Computed values

Q: What does r2SCAN+rVV10 with HSE06 band edges give for a P-4m2 AlInP2(100) [zincblende (110)]/P4_2/mnm GeO2(110) heterostructure?
A: The VBM of AlInP2 relative to GeO2 is 2.19 eV and the CBM of AlInP2 relative to GeO2 is 0.632 eV.

Task: estimate the r2SCAN+rVV10 with HSE06 band edges result for Fm-3m NaCl(100) on P63mc InN(10-10).
Answer: VBM of NaCl relative to InN -2.54 eV and CBM of NaCl relative to InN 3.46 eV

Q: What does r2SCAN+rVV10 give for Fm-3m BaF2(110) on a P2_1/c LaTaO4(001) substrate?
A: The work of separation is 0.839 J m-2, the shortest film–substrate distance is 2.09 Å and the interfacial dipole is -1.76 eV.

Q: What does r2SCAN give for Be2HfF8 (P4/nnc)?
A: The bulk modulus K is 55 GPa.